In5ScN6 (P31m) / DFT (PBEsol) / cell volume per atom: 15.2 A^3/atom